Calculated properties

1. ordered Mg0.5Cd0.5Te (P3m1), under uniaxial strain of +3% in the [11-20] direction: PET-MAD-S 1.6 (machine-learned potential) strain energy per atom 3.428 meV/atom, σ (uniaxial, tension positive) 1.041 GPa
2. Zn2SeTe (R3m), +1.2% biaxial strain in the (0001) plane: GGA-PBEsol cell parameter a 4.191 Å, c lattice constant 80.39 Å, D_calc 5.498 g/cm^3, mean nearest-neighbour (NN) spacing 2.508 Å, shortest Te–X distance (X in the first shell) 2.595 Å, maximum first-shell Te–neighbour separation r_max 2.630 Å
3. ordered Mg0.5Zn0.5Te (R-3m): GGA-PBE (remark: doubtful: it includes the strain energy of another functional's geometry) E_form -0.45 eV per atom
4. MoS2, 2D slab: r²SCAN (remark: without LO-TO splitting) ω_max(Γ) 468 1/cm
5. GdRuNiSi2 (I-4m2): LDA (VWN) density of states within about 0.2 eV of the Fermi energy 0.544 states/eV per atom, spin polarization around the Fermi energy -1.19 %, largest atomic spin magnetic moment 6.942 μ_B
6. Ga2InScO6 (R3): GGA-PBEsol E_form -2.27 eV per atom
7. In2CS (P3m1): LDA (remark: without LO-TO splitting) ω_max(Γ) 546 1/cm
8. rhombohedral CsGeBr3 (R3m): LDA (remark: doubtful) cell volume per atom 31.0 Å^3/atom
9. rhombohedral FeBiO3, -4.5% biaxial (0001) strain at constant perpendicular cell length: GGA-PBE (remark: not the ground state; doubtful) strain energy per atom 42.86 meV/atom
10. Mo2C (Pbcn): WC cell volume per atom 12.3 Å^3/atom
11. Sb2Te3, sheet, +1% uniaxial strain in its plane, at right angles to a shortest lattice vector: HSE06@PBE electron affinity 3.82 eV
12. Li2PdFeF7 (Imma): PBE+U largest atomic spin magnetic moment 4.400 μ_B